Calculated properties

Compound & Space group & Case & Functional & Remark & Result \\
\hline
amorphous SiO2 with 4.1 OH per nm² & - & inhibitor layer of p-toluidine (bound by toluidine + OH* → C7H8N* + H2O), 1.45 nm² cell, 0.7 molecules per nm² & r2SCAN+rVV10 & one patch of a glass that a learned potential made; the slab has a lower form; this layer may not form & mean surface-adsorbate N-Si bond length 1.71 Å; average Bader charge on each molecule's largest adsorbed fragment -0.76 e; change in the surface-normal dipole moment per cell compared with the uninhibited surface, positive if its positive end is on the vacuum side 0.03 e Å \\
a single W adatom on monolayer 1T-HfS2 & - & - & r2SCAN+rVV10 & - & adatom–S bond length (shortest) at the most stable site 2.31 Å; adatom height at the lowest-energy site, relative to the outermost atom of the clean surface 0.68 Å; q_Bader at the most stable adsorption site 0.70 e; magnitude of the adatom's Hirshfeld magnetic moment (spin only) at the lowest-energy site 0.00 Bohr magnetons \\
Si(001)-(2×1), bare except at the reaction site & - & reaction SiH2Cl* → SiH2* + Cl* (decomposition of an adsorbed fragment; the group's Cl moves to a surface Si atom that is two bonds from its site, and its Si atom bonds to a surface Si atom that is bonded to its site) at neighbouring atoms of two dimers in one row (Si-SiH2Cl and Si-Cl), 2.36 nm² surface cell & transition-state theory on HSE06-D3(BJ)//r2SCAN+rVV10 & r2SCAN+rVV10 missed its lab check on barriers; a spin crossing wasn't calculated; its electronic state is in doubt & log10 of the rate constant in s⁻¹ at 400 °C 7.8; log10 of the rate constant in s⁻¹ at 600 °C 8.8; log10 of the rate constant in s⁻¹ at 800 °C 9.4; log10 of the rate constant in s⁻¹ at 1000 °C 9.8 \\
gaseous C2H2⁺ & - & doublet, cation of: acetylene & ωB97X-D3(BJ) & - & d(C-H) 1.082 Å; C–C distance 1.243 Å \\
gas-phase dissociative electron attachment e⁻ + MoCl2(NMe2) → MoCl(NMe2) + Cl⁻ & - & - & ωB97M-V//ωB97X-D3(BJ) & not checked against measurements & thermodynamic threshold energy at 0 K 0.75 eV \\
clean (010)-oriented NiSi surface (Pnma convention, b shorter than a and c) & - & O atom (bonded to 2 Si of the surface) of reacted NO (split into N (on Ni and Si) and O (on Si)), adsorbed at an areal density of 0.89/nm² & RPBE ΔSCF on r2SCAN+rVV10 geometries & not checked against measurements; the thin slab distorts; the surface is metastable, as it has a lower form; other products may be lower & work-function-corrected O 1s binding energy shift vs. O with 2 bonded H neighbours in H2O vapour (Φ of the adsorbate-free surface added) -4.96 eV \\
amorphous ternary oxide containing indium and zinc in a mole ratio of 1 to 3 & - & In atom (bonded to 5 O; 3.28 Å from the defect) at an O vacancy holding one H (charge +1; as H on metal; the missing O was bonded to 3 In and 1 Zn; nearest metals Zn at 2.0 Å, In at 2.1 Å, In at 2.2 Å, In at 2.7 Å and Zn at 2.8 Å) & DFT-r2SCAN & not checked against measurements; a learned potential made the glass; without the cell's charged background, about 0.2 eV higher per unit of positive charge; with the core hole its sign may differ & initial-state In 1s core-level binding energy shift relative to the In average in the defect-free film 0.31 eV; ΔE_B(In 1s, initial state) with respect to the same site in the defect-free cell -0.01 eV \\
clean Si0.25Ge0.75(001) 2x1 & - & reaction GeH4(g) → GeH3* + H* (dissociative adsorption) at the two atoms of one dimer (bare Si and bare Si), 2.51 nm² surface cell & r2SCAN+rVV10 & one random arrangement of the alloy & zero-point energy correction to the activation energy from the adsorbed state -0.03 eV; ZPE correction to the apparent activation barrier, measured from the separated reactants 0.00 eV; ZPE(adsorbed state before reaction) − ZPE(separated reactants) 0.02 eV; zero-point energy correction to the reaction energy from the separated reactants to the product 0.05 eV \\
Pca2_1 Hf0.5Zr0.5O2 (001) slab in vacuum (2 cation layers) & - & polar axis c, Hf and Zr in alternate planes, 1×2 cell, with 1 × (O²⁻ added on the positive face and O²⁻ taken off on the negative face) per 53 Å² cell, faces named by its polarization as cut & r2SCAN+rVV10 & not checked against measurements; the film left that phase as it relaxed, and what it became depends on the search; rough, as the bare film leaves this phase & energy of the modified slab minus that of the bare slab, per pair of charges added to the faces -1.121 eV \\
amorphous mixed oxide of indium, gallium and zinc in the atomic proportions 1:1:4 & - & O atom (bonded to 4 Zn at 1.94 to 2.05 Å), melt-quench model no. 4, without defects & DFT-r2SCAN & such values missed their lab check; a learned potential made the glass & ¹⁷O QCC (C_Q) 3.84 MHz; electric field gradient asymmetry parameter 0.72 \\
initially clean a-HfO2 after O → 2 F exchange at 0.8 O sites per nm² & - & 1.20 nm² surface cell & r2SCAN+rVV10 & one patch of a glass that a learned potential made & q_F from Bader charge analysis, averaged over added F with 1 Hf in the first coordination shell -0.71 e; mean bonded F-Hf interatomic distance, added F attached to 1 Hf 1.902 Å \\
amorphous mixed oxide of indium, gallium and zinc in the atomic proportions 10:1:1 & - & no defects & HSE06 ΔSCF on r2SCAN geometries & such values missed their lab check; a learned potential made the glass & change in the mean binding-energy difference O 1s less In 3d (relative to crystalline In2O3, highest of 4 quenched samples) -0.06 eV; 1σ scatter of the shift in mean BE(O 1s) − mean BE(In 3d) over 4 quenched structures 0.06 eV; change in the mean binding-energy difference O 1s less Zn 2p (relative to crystalline ZnO, mean over 4 quenched samples) -0.48 eV; change in the mean binding-energy difference O 1s less Zn 2p (relative to crystalline ZnO, lowest of 4 quenched samples) -0.58 eV; change in the mean binding-energy difference O 1s less Zn 2p (relative to crystalline ZnO, highest of 4 quenched samples) -0.29 eV; 1σ scatter of the shift in mean BE(O 1s) − mean BE(Zn 2p) over 4 quenched structures 0.13 eV \\
F_O in low-density a-InGaZnO4 (5.24 g/cm³) & - & average over sites & DFT-HSE06 & a learned potential made the glass; not checked against measurements & reaction energy for filling the oxygen vacancy with ½F2 (charge state 0 → +1, Fermi level at the CBM, negative if favorable) -4.18 eV; reaction energy for filling the oxygen vacancy with ½F2 (charge state +2 → +1, Fermi level at the CBM, negative if favorable) -4.62 eV \\
monoclinic O2Zr & P2_1/c, No. 14 & Sn_{Zr}, charge +1, spin 1/2, about C1 symmetry, nucleus: O with 1 Sn at 2.03 Å and 2 Zr at 2.06 to 2.17 Å, 2.75 Å from the atom with the most spin & DFT-HSE06 & - & ¹⁷O Fermi contact term -2.31 MHz; b(¹⁷O) in A∥ = a + 2b -3.66 MHz; ¹⁷O C_Q -3.22 MHz; asymmetry parameter η 0.23; N↑ − N↓ in the atom's Voronoi cell 0.017 electrons; atomic p spin population ρ_p (PAW sphere) 0.016 electrons \\
the gas-phase ion-pair formation e⁻ + SnCl(NH2)2 → SnCl(NH2)⁺ + NH2⁻ + e⁻ & - & - & PBE0-D3(BJ)//ωB97X-D3(BJ) & not checked against measurements & thermodynamic threshold energy at 0 K 9.62 eV \\
α-Al2O3 & R-3c & As on Al's site, in its lowest form at each charge & DFT-HSE06 & not checked against measurements & formation energy change ΔE_form of the defect in charge state 0 for a -1.5% hydrostatic change in cell volume 226 meV; formation energy change ΔE_form of the defect in charge state 0 for a +1.5% hydrostatic change in cell volume -220 meV; change in defect formation energy at -2% biaxial strain in the (001) plane for charge state 0 540 meV; change in defect formation energy at +2% biaxial strain in the (001) plane for charge state 0 -557 meV; change in defect formation energy at -1% strain under uniaxial stress along [100], charge state 0 93 meV; change in defect formation energy at +1% strain under uniaxial stress along [100], charge state 0 -102 meV \\
α-AlF3(01-12) at its fivefold site & - & reaction Al* + NH3(g) → Al(NH3)* at a top Al atom (originally bonded to 5 F), 1.92 nm² cell & RPBE//r2SCAN+rVV10 & not checked against measurements & energy of reaction for ligand uptake -1.69 eV \\
lone copper adatom on suspended monolayer 1H-WSe2 with one W and three of its coordinating Se atoms missing, cut from the upper surface & - & - & r2SCAN+rVV10 & this method missed its lab check & binding strength at the deepest site, measured from the isolated atom (positive if bound) 3.95 eV; relative energy of the permeation transition state (reference: isolated atom) -3.93 eV; energy relative to bulk Cu at its deepest site 0.18 eV; E_TS for penetration vs. bulk Cu 0.20 eV; energy of the most strongly bound site measured from the adatom state on the pristine sheet -2.63 eV; energy at the through-sheet saddle point with respect to an adatom on the defect-free sheet -2.61 eV \\
an isolated pair of neutral Cr and Ir atoms & - & lowest electronic state found, relative to the separate atoms & scalar-relativistic LDA & not checked against measurements; lacks spin-orbit coupling, which matters here & E_int at R = 1.6 Å -0.965 eV; E_int at R = 1.8 Å -4.276 eV; E_int at R = 2 Å -4.684 eV \\
H-transfer step from adsorbed SiH2 to the Ru(10-15) surface, SiH2* → SiH* + H* & - & - & RPBE//rev-vdW-DF2 & not checked against measurements & reaction energy E_rxn, non-interacting separate adsorbates -0.98 eV \\
MoP & P-6m2 & free-standing 1.11 nm thick (0001) film, 7 atomic layers, both faces Mo-terminated, 300 K, current along [1-100] & DFT-r2SCAN & not checked against measurements & Sharvin conductance per unit width 8.30 G₀/nm; ballistic conductance per unit cross-sectional area 0.578 ×10¹⁵ S/m²; ballistic conductance per unit area relative to bulk 0.974; conductivity ratio σ/σ_bulk assuming equal, constant relaxation times 0.475 \\
gas-phase reaction MoO2Cl2(OH2) → MoO2Cl2 + H2O & - & - & ωB97M-V//PBE0-D3(BJ) & this method missed its lab check & bond dissociation enthalpy at 298 K 35.2 kJ mol⁻¹; reaction free energy at 298 K and 1 bar -4 kJ mol⁻¹; reaction free energy at 500 K and 1 bar -31 kJ mol⁻¹; reaction free energy at 700 K and 1 bar -57 kJ mol⁻¹ \\
amorphous In-Ga-Zn oxide (In:Ga:Zn = 1:2:1) & - & O atom (bonded to 1 In, 1 Ga and 1 Zn; 3.50 Å from the defect) at interstitial H (charge -1; as a hydroxyl; nearest metals Zn at 2.5 Å, Zn at 2.5 Å, Zn at 2.5 Å, Ga at 3.2 Å and Ga at 3.2 Å) & DFT-r2SCAN & not checked against measurements; a learned potential made the glass; metals trap two of the electrons, and in HSE06 such forms are almost never as stable as charge +1; includes a lasting rearrangement of the glass; without the cell's charged background, about 0.2 eV higher per unit of positive charge; with the core hole its sign may differ & initial-state O 1s core-level binding energy shift relative to the O average in the defect-free film 0.31 eV; ΔE_B(O 1s, initial state) with respect to the same site in the defect-free cell 0.18 eV \\
amorphous ternary oxide containing indium and gallium in a mole ratio of 1 to 2 & - & O atom (neighbours Ga at 1.86 Å (which has 4 O), In at 2.07 Å (4 O), In at 2.08 Å (5 O); 1.92 Å from the defect) at an O vacancy (charge +1; the missing O was bonded to 4 In; nearest metals In at 2.2 Å, In at 2.3 Å, In at 2.3 Å, Ga at 3.3 Å and Ga at 3.6 Å) & LAK on r2SCAN geometries & not checked against measurements; a learned potential made the glass; it may ionize in a larger cell; this form is never the stable one in HSE06 & isotropic hyperfine interaction constant of the ¹⁷O nucleus -111 MHz; principal value of A(¹⁷O) with the smallest magnitude -102 MHz; intermediate-magnitude principal value of the ¹⁷O hyperfine tensor -103 MHz; largest-magnitude principal component of the oxygen-17 hyperfine interaction -126 MHz \\
am-In2O3 & - & O atom (bonded to 4 In at 2.09 to 2.34 Å), melt-quench model no. 1, without defects & DFT-r2SCAN & such values missed their lab check; a learned potential made the glass & ¹⁷O QCC (C_Q) 1.67 MHz; electric field gradient asymmetry parameter 0.50 \\
fluorite CoSi2 Σ11 (113)[1-10] STGB containing Ru substituted for Si & - & solute coverage 1.07 atoms/nm² & r2SCAN + Landauer transport & this method missed its lab check on pure metals' clean boundaries; may not be converged & RA_doped − RA_clean 0 fΩ m²; specific resistance 1.98 fΩ m²; mean electron reflection probability 61.4 %; area-normalized Landauer conductance 0.3096 ×10¹⁵ S/m² \\
isolated system of one neutral germanium atom and one neutral gold atom & - & zero of energy at infinitely separated atoms, lowest electronic state obtained & scalar-relativistic LDA & not checked against measurements & E_int at R = 0.8 Å 522.8 eV; E_int at R = 0.9 Å 321.7 eV; E_int at R = 1 Å 200.9 eV; E_int at R = 1.1 Å 124.8 eV; E_int at R = 1.2 Å 76.82 eV; E_int at R = 1.3 Å 46.67 eV \\
C-type Dy2O3 & - & As_{O} & r2SCAN with HSE06 band edges & a further charge may be stable; this method missed its lab check & upper limit of the stable charge-state range 5 e; lowest stable charge state -1 e \\
the reaction CH2NH2* → CH2NH* + H* on Hf/N-terminated HfN(100) & - & - & rev-vdW-DF2 & the program warned about an electronic state; the barrier may be too low, as DFT didn't follow the whole path & breaking N-H bond distance at the TS 1.49 Å; magnitude of the imaginary frequency at the transition state in the rigid-slab approximation 551 cm-1; total net Bader charge of the adsorbed species in the TS geometry -0.70 e; zero-point vibrational energy correction to the forward reaction barrier -0.17 eV \\
H-covered InP(001)-2×2 & - & reaction In(CH3)3(g) + H* → In(CH3)2* + CH4(g) (exchange with a surface group; the molecule's C atom bonds to the surface group's H atom, and the rest of the molecule stays on the surface) at a surface P atom, a single H on every dimer, surface cell of 1.39 nm² & transition-state theory on HSE06-D3(BJ)//r2SCAN+rVV10 & not checked against measurements & log10 of the reaction rate per free site in s⁻¹ from the gas at 1 Torr and 400 °C 0.7; log10 of the reaction rate per free site in s⁻¹ from the gas at 1 Torr and 550 °C 0.6; log10 of the reaction rate per free site in s⁻¹ from the gas at 1 Torr and 700 °C 0.6; log10 of the rate constant in s⁻¹ from the adsorbed state at 400 °C 4.6; log10 of the rate constant in s⁻¹ from the adsorbed state at 550 °C 6.0; log10 of the rate constant in s⁻¹ from the adsorbed state at 700 °C 6.9 \\
Cu3Ti-type Cu3Sn & - & cell chosen so that a < b & DFT-r2SCAN & not checked against measurements & product of bulk resistivity and electron mean free path for current along a, with constant mean free path 9.47 ×10⁻¹⁶ Ω m²; product of bulk resistivity and electron mean free path for current along b, with constant mean free path 9.42 ×10⁻¹⁶ Ω m²; c-axis ρ₀λ figure of merit in the constant-mean-free-path approximation 10.2 ×10⁻¹⁶ Ω m²; product of bulk resistivity and electron mean free path, averaged over current directions, with constant mean free path 9.70 ×10⁻¹⁶ Ω m² \\
rhombohedral GeTe & - & B_{Te} & DD-RSH-CAM & - & minimum B–Ge interatomic distance in charge state -3 2.23 Å; B off-site displacement, q = -3 0.18 Å \\